formula	system	method	remark	result
clean Co(0001)	reaction [C2H5O]* + Ru(EtCp)2 → EtCp* + [C2H5O]Ru(EtCp) (Ru(EtCp)2 = bis(ethylcyclopentadienyl)ruthenium) at a full inhibitor layer of ethanol (bound by EtOH → C2H5O* + ½ H2; 5.4 per nm²), less one molecule per cell,, 1.47 nm² supercell	rev-vdW-DF2//r2SCAN+rVV10	not checked against measurements; a lower path may exist; from a constrained structure, not a true saddle; the reference layer relaxed to a lower form	transition-state energy relative to the separated reactants 3.49 eV; activation energy from the adsorbed state 3.96 eV
a-InGaZnO$_{4}$ obtained at a quenching rate of 3 K ps⁻¹	non-defective	HSE06 ΔSCF on r2SCAN geometries	such values missed their lab check; a learned potential made the glass	change in the mean binding-energy difference O 1s less In 3d (relative to crystalline In2O3, highest of 7 quenched samples) 0.18 eV; 1σ spread of the change in the mean binding energy difference (O 1s − In 3d) across 7 quenched samples 0.07 eV; change in the mean binding-energy difference O 1s less Zn 2p (relative to crystalline ZnO, mean over 7 quenched samples) -0.29 eV; change in the mean binding-energy difference O 1s less Zn 2p (relative to crystalline ZnO, lowest of 7 quenched samples) -0.41 eV; change in the mean binding-energy difference O 1s less Zn 2p (relative to crystalline ZnO, highest of 7 quenched samples) -0.11 eV; 1σ spread of the change in the mean binding energy difference (O 1s − Zn 2p) across 7 quenched samples 0.11 eV
Si–Si bond rupture in aqueous medium with F⁻ as the etching species (silicon represented by the cluster SiH$_{2}$F–SiH$_{3}$)	extra explicit waters: 3, etchant: 1 M, mechanism: associative	DLPNO-CCSD(T)/CBS//B3LYP-D4 plus ωB97M-V/SMD solvation	this method missed its lab check; rough, as its top isn't a saddle	ΔG‡(25 °C, largest rise from reactants or any earlier minimum) 68.3 kJ mol⁻¹; lg(k/s⁻¹) per bond from Eyring theory at 25 °C and c(etchant) = 1 mol/L 0.8
rutile TiO2 with 2 Al for Ti and 1 O vacancy in 16 formula units	lowest arrangement found, (100) film at 0% biaxial strain, space group Fmm2, the ideal rutile cell's axes	LDA	not checked against measurements; functionals give different space groups; undoped rutile TiO2 comes out much too soft; includes local shifts around the defects	site-averaged Ti polar displacement δ$_{a}$ 0.034 Å; mean Ti polar displacement ⟨u$_{b}$⟩ 0.034 Å; average polar displacement of Ti along c 0.000 Å; ionic polarisation using formal charges 7.9 μC/cm²
extra H atom at an interstitial site near the amorphous ZrO$_{2}$/amorphous SiO$_{2}$ interface	site in a-SiO$_{2}$ at 0.8 Å from interface no. 1, bound to 1 O in the +1 state and to 1 Zr in the -1 state	HSE06	one site in one model; includes a wider rearrangement of the stack; the H stays a proton, with its electrons on the stack's own atoms; not converged with the cell's size; its depth differs with its charge; this method missed its lab check	defect effective U parameter centered on charge state 0 -2.00 eV
gaseous AlH2I	name: dihydridoiodoaluminium	binary-encounter-Bethe (BEB) theory on Hartree-Fock orbitals with an ωB97M-V threshold	not checked against measurements	ionization rate constant K$_{iz}$ for Maxwellian electrons at T$_{e}$ = 2 eV 4.2e-16 m³/s; ionization rate constant K$_{iz}$ for Maxwellian electrons at T$_{e}$ = 3 eV 3.2e-15 m³/s; ionization rate constant K$_{iz}$ for Maxwellian electrons at T$_{e}$ = 5 eV 1.9e-14 m³/s; ionization rate constant K$_{iz}$ for Maxwellian electrons at T$_{e}$ = 10 eV 8.3e-14 m³/s
amorphous Ga-Zn oxide (Ga:Zn = 1:2)	Ga atom (bonded to 4 O; 3.44 Å from the defect) at an O vacancy (charge +2; the missing O was bonded to 1 Ga and 2 Zn; nearest metals Zn at 2.5 Å, Zn at 2.5 Å, Ga at 2.9 Å, Ga at 3.1 Å and Ga at 3.4 Å)	LAK on r2SCAN geometries	such values missed their lab check; a learned potential made the glass; includes a lasting rearrangement of the glass; the sign means little, as η is near 1	⁷¹Ga quadrupole coupling C_Q (eQV_zz/h) 11.6 MHz
rough surface formed by placing 0.25 ML of NiAl atoms on randomly chosen lattice sites atop CsCl-structure NiAl(110)	average of 2 samples, 93 Å² surface supercell	r2SCAN + Boltzmann transport	this method missed its lab check on pure metals	drift-momentum loss fraction 1 − p on electron scattering (specular = 0) 0.655; Δρ·d per surface, thick-film limit, averaged over current directions 9.07 μΩ cm nm; Δρ·d per surface, thick-film limit, I ∥ [001] 6.99 μΩ cm nm; Δρ·d per surface, thick-film limit, I ∥ [1-10] 11.15 μΩ cm nm
freestanding ZrO$_{2}$ membrane with (101) faces and 8 cation layers, derived from the polar oIII polymorph (Pca2_1)	polar along c, each face carrying 3 H$_{2}$O per 37 Å² surface cell	r2SCAN+rVV10	the same calculation in HSE06 missed its lab check; it may have no barrier to the lower form; sensitive to the arrangement of H; only metastable; the k-mesh can miss a band edge	bulk-based ionization potential (IP) of the positive polar face 5.14 eV; bulk-referenced ionization potential of the negatively polarized surface 7.62 eV
clean RuAl(110) surface	surface Ru atom (bonded to 6 Al and 4 Ru, and to F of the adsorbate; level with the adsorbate-free surface's top heavy atom) beside reacted ClF3 (split into Cl (on Al and Ru), F (on Al and Ru) and 2 × F (on Al)), adsorbed at an areal density of 1.00/nm²	PBEsol ΔSCF on r2SCAN+rVV10 geometries	its lab check passed, but had no case like this; other products may be lower	ΔBE(Ru 3d5/2) vs. the substrate peak -0.17 eV
reaction Rh(acac)(CO)2* → Rh(acac)(CO)* + CO* on Rh(111) precovered with 23.5 B per nm²	1.57 nm² cell, acac: acetylacetonate	RPBE//rev-vdW-DF2	the layer has a lower arrangement that the search missed; the surface itself rearranges; the search may have missed a lower arrangement of the layer; only an estimate, as no saddle converged	transition-state energy relative to the gas-phase reactant -0.52 eV; E$_{TS}$(covered) − E$_{TS}$(clean), both relative to the gas phase -0.08 eV
o-Hf$_{0.5}$Zr$_{0.5}$O$_{2}$ (Pca2₁, polar)	one Hf$_{16}$Zr$_{16}$O$_{64}$ quasi-random supercell as a single-domain (111) film, equibiaxial strain of +3%, Voigt axes set with 1 on the long axis and 3 on the polarization vector counted from the fluorite structure	LDA	not checked against measurements	stress-form piezoelectric constant (e33) -1.65 C/m2; stress-form piezoelectric constant (e31) -2.44 C/m2; stress-form piezoelectric constant (e32) -1.93 C/m2; stress-form piezoelectric constant (e15) -0.38 C/m2; stress-form piezoelectric constant (e24) 0.84 C/m2